{"compound": "rock-salt TiN", "space_group": "Fm-3m", "system": "(001) surface, 19.1 Å film", "method": "rev-vdW-DF2", "remark": "doubtful: it includes the strain energy of another functional's geometry", "E_surf [J/m2]": 1.7}
{"compound": "φ-AgIn2", "space_group": "I4/mcm", "system": "(101) facet, d_slab = 8.9 Å", "method": "PW91", "remark": "doubtful: it includes the strain energy of another functional's geometry", "E_surf [J/m2]": 0.4}
{"compound": "HfTa3", "space_group": "Cmmm", "system": "(010) facet, d_slab = 11.8 Å", "method": "PET-MAD-S 1.6 (machine-learned potential)", "E_surf [J/m2]": 2.2}
{"compound": "hcp Ni", "space_group": "P63/mmc", "system": "(0001) surface, 16.1 Å film", "method": "vdW-DF-C09", "remark": "doubtful: it includes the strain energy of another functional's geometry", "E_surf [J/m2]": 2.7, "lab value": "Ni (Fm-3m): mean surface energy 2.28 J/m²"}
{"compound": "Ru2Pt", "space_group": "C2/m", "system": "(110) facet, d_slab = 5.2 Å", "method": "GGA-PBEsol", "E_surf [J/m2]": 3.1}
{"compound": "c-BN", "system": "(110) facet, d_slab = 7.7 Å", "method": "MS2", "remark": "doubtful: it includes the strain energy of another functional's geometry", "E_surf [J/m2]": 3.1}
{"compound": "WMo", "space_group": "Cmme", "system": "(110) surface, 7.7 Å film", "method": "GGA-PBEsol", "E_surf [J/m2]": 3.6}
{"compound": "PtNi3Al4", "space_group": "P4/mmm", "system": "(110) facet, d_slab = 8.2 Å", "method": "GGA-PBEsol", "E_surf [J/m2]": 1.6}
{"compound": "rock salt GaN", "space_group": "Fm-3m", "system": "(001) facet, d_slab = 8.5 Å", "method": "GGA-PBE", "E_surf [J/m2]": 0.8}
{"compound": "corundum-type Rh2O3", "system": "(0001) facet, d_slab = 9.2 Å", "method": "optB88-vdW", "remark": "doubtful: it includes the strain energy of another functional's geometry", "E_surf [J/m2]": 1.7}
{"compound": "FeGa", "space_group": "Pm-3m", "system": "(110) surface, 8.1 Å film", "method": "r²SCAN", "E_surf [J/m2]": 0.7}
{"compound": "AlH3", "space_group": "R-3c", "system": "(11-20) surface, 4.4 Å film", "method": "GGA-PBE", "remark": "doubtful: it includes the strain energy of another functional's geometry", "E_surf [J/m2]": 0.5}